{"formula": "amorphous SiO₂ with 4.1 OH groups/nm²", "case": "surface O atom (bonded to Si, and to Hf of the adsorbate; level with the adsorbate-free surface's top heavy atom) beside the adsorbed product of the step O-H* + HfCl4 → O-HfCl3* + HCl, surface coverage 0.69 nm⁻²", "xc": "PBEsol ΔSCF on r2SCAN+rVV10 geometries", "remark": "its lab check passed, but had no case like this; one small patch, and a learned potential made the glass; the surface is metastable, as it has a lower form; the product may have lower forms", "core-level O 1s binding energy (from the vacuum level of the adsorbate-free surface, calibrated to one measured line) [eV]": 537.16, "core-level O 1s binding-energy shift (relative to the substrate's own line) [eV]": -1.00}
{"formula": "surface-hydroxylated m-HfO₂(-111) (2.3 OH_t and 2.3 OH_br per nm²)", "case": "surface O atom (bonded to 2 Hf, and to Hf of the adsorbate; 0.6 Å below the adsorbate-free surface's top heavy atom) beside the adsorbed product of the step O-HfBr3* + H2O → O-HfBr2(OH)* + HBr (earlier: HfBr4 binds at O-H and loses Br as HBr), surface coverage 0.76 nm⁻²", "xc": "PBEsol ΔSCF on r2SCAN+rVV10 geometries", "remark": "its lab check passed, but had no case like this; the product may have lower forms", "core-level O 1s binding energy (from the vacuum level of the adsorbate-free surface, calibrated to one measured line) [eV]": 535.45, "core-level O 1s binding-energy shift (relative to the substrate's own line) [eV]": 0.10}
{"formula": "hydroxylated α-Al2O3(0001), with 15.3 bridging OH per nm²", "case": "surface O atom (bonded to H and 2 Al, and to Zr of the adsorbate; donating 2 H bonds to O; level with the adsorbate-free surface's top heavy atom; one of 3 alike) beside intact adsorbed ZrF4, coverage 0.73 per nm²", "xc": "r2SCAN ΔSCF on r2SCAN+rVV10 geometries", "remark": "its lab check passed, but had no case like this", "core-level O 1s binding energy (from the vacuum level of the adsorbate-free surface, calibrated to one measured line) [eV]": 535.95, "core-level O 1s binding-energy shift (relative to the substrate's own line) [eV]": 1.71, "initial-state part of the O 1s shift (relative to the substrate's own line) [eV]": 1.11, "final-state (screening) part of the O 1s shift (relative to the substrate's own line) [eV]": 0.60}